Simulation summary

[ωB97X-D3(BJ)] gaseous ZrCl2(OiPr)⁺, singlet, cation of: dichloro(isopropoxo)zirconium: Zr Hirshfeld charge = 1.08 e, Hirshfeld partial charge on each chlorine atom = -0.08 e, Hirshfeld charge on the isopropoxide ligand = 0.08 e
[ωB97X-D3(BJ)] gaseous ZrCl4⁺, doublet, cation of: zirconium tetrachloride: Zr Hirshfeld charge = 0.83 e, lowest net atomic charge on Cl from Hirshfeld population analysis = -0.04 e, most positive chlorine Hirshfeld atomic charge = 0.12 e, Hirshfeld spin population on the Zr atom = -0.01, lowest Hirshfeld spin population among the chlorine atoms = 0.00, highest Hirshfeld spin population among the chlorine atoms = 0.50
[ωB97X-D3(BJ)] gaseous ZrF3, name: zirconium trifluoride: Zr Hirshfeld charge = 0.85 e, Hirshfeld partial charge on each fluorine atom = -0.28 e, Hirshfeld spin population on the Zr atom = 0.97, integrated spin density on each F atom (Hirshfeld partitioning) = 0.01
[ωB97X-D3(BJ)] gaseous ZrH(NHMe)3⁺, doublet, cation of: hydridotris(methylamido)zirconium: Zr Hirshfeld charge = 0.78 e, Hirshfeld partial charge on the terminal hydrogen bound to the central zirconium = -0.18 e, least positive Hirshfeld charge on one methylamido ligand = 0.01 e, most positive Hirshfeld charge on one methylamido ligand = 0.38 e, Hirshfeld spin population on the Zr atom = -0.01, net Hirshfeld spin population at the lone H ligand of the central Zr = 0.00
[ωB97X-D3(BJ)] gaseous ZrO2⁺, doublet, cation of: zirconium dioxide: Zr Hirshfeld charge = 1.46 e, lowest net atomic charge on O from Hirshfeld population analysis = -0.31 e, most positive oxygen Hirshfeld atomic charge = -0.15 e, Hirshfeld spin population on the Zr atom = -0.05, lowest Hirshfeld spin population among the oxygen atoms = 0.15, highest Hirshfeld spin population among the oxygen atoms = 0.90
[ωB97X-D3(BJ)] gaseous ZrCl(NH2)3, name: triamidochlorozirconium: Zr Hirshfeld charge = 0.73 e, Cl Hirshfeld charge = -0.26 e, Hirshfeld charge on each NH2 ligand = -0.16 e
[ωB97X-D3(BJ)] gaseous Zr(OMe)3(SMe)⁺, doublet, cation of: (methanethiolato)trimethoxozirconium: Zr Hirshfeld charge = 0.88 e, partial charge on each coordinated methoxy group in the Hirshfeld scheme = -0.11 e, Hirshfeld charge on the methanethiolato ligand = 0.45 e, Hirshfeld spin population on the Zr atom = 0.03, integrated Hirshfeld spin density on each methoxo ligand = 0.01, Hirshfeld spin population on the methanethiolato ligand = 0.95
[ωB97X-D3(BJ)] gaseous ZrCl4, name: zirconium tetrachloride: Zr Hirshfeld charge = 0.63 e, Hirshfeld partial charge on each chlorine atom = -0.16 e
[ωB97X-D3(BJ)] gaseous ZrF2(NMe2)2⁺, doublet, cation of: bis(dimethylamido)difluorozirconium: Zr Hirshfeld charge = 0.95 e, Hirshfeld partial charge on each fluorine atom = -0.25 e, lowest Hirshfeld charge on a single dimethylamido ligand = 0.11 e, maximum Hirshfeld charge among the dimethylamido ligands = 0.45 e, Hirshfeld spin population on the Zr atom = -0.04, integrated spin density on each F atom (Hirshfeld partitioning) = 0.00
[ωB97X-D3(BJ)] gaseous ZrF2(NH2), name: amidodifluorozirconium: Zr Hirshfeld charge = 0.74 e, Hirshfeld partial charge on each fluorine atom = -0.30 e, Hirshfeld fragment charge of the amide (NH2) ligand = -0.15 e, Hirshfeld spin population on the Zr atom = 0.97, integrated spin density on each F atom (Hirshfeld partitioning) = 0.01, spin population of the amido fragment from Hirshfeld analysis = 0.01
[ωB97X-D3(BJ)] gaseous ZrCl3(OSiMe3), name: trichloro(trimethylsiloxo)zirconium: Zr Hirshfeld charge = 0.70 e, Hirshfeld partial charge on each chlorine atom = -0.20 e, Hirshfeld charge on the trimethylsiloxo ligand = -0.11 e
[ωB97X-D3(BJ)] gaseous Zr(NH2)2(NMe2)2⁺, doublet, cation of: diamidobis(dimethylamido)zirconium: Zr Hirshfeld charge = 0.80 e, Hirshfeld charge on each NH2 ligand = -0.11 e, lowest Hirshfeld charge on a single dimethylamido ligand = 0.03 e, maximum Hirshfeld charge among the dimethylamido ligands = 0.39 e, Hirshfeld spin population on the Zr atom = -0.01, ρ_spin(Hirshfeld) per NH₂ ligand = 0.01
[ωB97X-D3(BJ)] gaseous ZrCl3(OtBu)⁺, doublet, cation of: (tert-butoxo)trichlorozirconium: Zr Hirshfeld charge = 0.75 e, Hirshfeld partial charge on each chlorine atom = -0.11 e, net Hirshfeld charge on the OtBu ligand = 0.58 e, Hirshfeld spin population on the Zr atom = 0.02, integrated spin density on each Cl atom (Hirshfeld partitioning) = 0.02, OtBu Hirshfeld spin population = 0.96
[ωB97X-D3(BJ)] gaseous ZrF4(C2H4), name: (ethylene)tetrafluorozirconium: Zr Hirshfeld charge = 0.93 e, Hirshfeld partial charge on each fluorine atom = -0.27 e, Hirshfeld charge of the ethene ligand = 0.15 e
[ωB97X-D3(BJ)] gaseous Zr(SiH3)Cl3⁻, doublet, anion of: trichloro(silyl)zirconium: Zr Hirshfeld charge = 0.32 e, Hirshfeld partial charge on the silyl ligand = -0.37 e, lowest net atomic charge on Cl from Hirshfeld population analysis = -0.34 e, most positive chlorine Hirshfeld atomic charge = -0.30 e, Hirshfeld spin population on the Zr atom = 0.80, Hirshfeld spin population of the silyl group = 0.08
[ωB97X-D3(BJ)] gaseous Zr(SiMe3)Cl3⁺, doublet, cation of: trichloro(trimethylsilyl)zirconium: Zr Hirshfeld charge = 0.70 e, Hirshfeld charge on the trimethylsilyl ligand = 0.57 e, Hirshfeld partial charge on each chlorine atom = -0.09 e, Hirshfeld spin population on the Zr atom = 0.48, Hirshfeld spin population on the trimethylsilyl ligand = 0.51, integrated spin density on each Cl atom (Hirshfeld partitioning) = 0.00
[ωB97X-D3(BJ)] gaseous ZrMe3⁺, singlet, cation of: trimethylzirconium: Zr Hirshfeld charge = 1.11 e, charge per CH3 ligand (Hirshfeld) = -0.04 e
[ωB97X-D3(BJ)] gaseous Zr(SH)2, name: bis(sulfanyl)zirconium (remark: a ground state's spin is unsure): Zr Hirshfeld charge = 0.39 e, net Hirshfeld charge of each SH group = -0.19 e, Hirshfeld spin population on the Zr atom = 1.90, Hirshfeld spin population on each sulfanyl ligand = 0.05
[ωB97X-D3(BJ)] gaseous ZrF3Cl⁻, doublet, anion of: chlorotrifluorozirconium: Zr Hirshfeld charge = 0.46 e, Hirshfeld partial charge on each fluorine atom = -0.36 e, Cl Hirshfeld charge = -0.39 e, Hirshfeld spin population on the Zr atom = 0.89, integrated spin density on each F atom (Hirshfeld partitioning) = 0.02, Hirshfeld spin population on the Cl atom = 0.04
[ωB97X-D3(BJ)] gaseous ZrHCl, name: chlorohydridozirconium: Zr Hirshfeld charge = 0.45 e, H Hirshfeld charge = -0.21 e, Cl Hirshfeld charge = -0.24 e, Hirshfeld spin population on the Zr atom = 1.95, Hirshfeld spin population on the H atom = 0.01, Hirshfeld spin population on the Cl atom = 0.04